Simulation summary

Formula; Case; Method; Remark; Result
gaseous Ge(iPr)Cl3; name: trichloro(isopropyl)germane; PBE0-D3(BJ)//ωB97X-D3(BJ); not checked against measurements; "vertical IP 10.36 eV; adiabatic ionization potential 9.56 eV; electron affinity (adiabatic) 1.27 eV; negative-ion vertical detachment energy 2.99 eV"
gaseous Sc(OH)2; name: dihydroxoscandium; PBE0-D3(BJ)//ωB97X-D3(BJ); not checked against measurements; "vertical IP 6.13 eV; adiabatic ionization potential 5.99 eV; VEA 0.50 eV; electron affinity (adiabatic) 0.55 eV; negative-ion vertical detachment energy 0.54 eV"
gaseous GaBr3(py); name: tribromo(pyridine)gallium; B2GP-PLYP-D3(BJ)//ωB97X-D3(BJ); not checked against measurements; "vertical IP 9.75 eV; adiabatic ionization potential 8.98 eV; VEA 0.76 eV; electron affinity (adiabatic) 1.26 eV; negative-ion vertical detachment energy 1.55 eV"
gaseous TaO2Cl; name: chlorodioxotantalum; B2GP-PLYP-D3(BJ)//ωB97X-D3(BJ); "not checked against measurements; spin-contaminated"; vertical IP 11.08 eV